tetragonal HgSnBi2 (I-42d, no. 122) was studied in optB86b-vdW, where its density of states within about 0.4 eV of the Fermi level equals 0.243 states/eV per atom. Within LAK, CoGe2 (Fm-3m) (remark: doubtful) is found to have a density of states within about 0.4 eV of the Fermi level of 0.453 states/eV per atom. Fe2AlGe (P4/mmm) was studied in PBEsol, where its density of states within about 0.4 eV of the Fermi level equals 0.881 states/eV per atom, its spin polarisation near the Fermi level equals -9.29 %, its highest zone-centre vibration of the computed cell equals 404.7 cm⁻¹, its largest spin moment on one atom equals 0.090 μB and its energy of mixing from FeAl and FeGe in the Pm-3m structure equals -61.73 meV/atom. MgSc2In3 (P2/m) was studied in vdW-DF3-opt1, where its density of states within about 0.4 eV of the Fermi level equals 0.634 states/eV per atom.